Calculated properties

r2SCAN gives CeFeGe3 (cerium iron germanide) [#107] (uniaxial [001] strain of +1%) a lowest Γ-point phonon frequency excluding acoustic modes (imaginary reported as negative) of 98.19 cm-1.

r2SCAN gives Ra2LuBiO6 (radium lutetium bismuth oxide) [#12] (constrained to the Ra2LaBiO6 lattice) a lowest Γ-point phonon frequency excluding acoustic modes (imaginary reported as negative) of 62.14 cm-1.

rigid-ion Morse (force field) gives high-pressure clinoenstatite (MgSiO3) [C2/c] (-2.25% biaxial strain in the (001) plane) (remark: doubtful: the cell's symmetry or starting geometry may have kept it from a lower structure) a lowest Γ-point phonon frequency excluding acoustic modes (imaginary reported as negative) of 143.5 cm-1.

MACE-MPA-0 (machine-learned potential) gives W4Mo3 intermetallic [#166] a lowest Γ-point phonon frequency excluding acoustic modes (imaginary reported as negative) of 136.1 cm-1.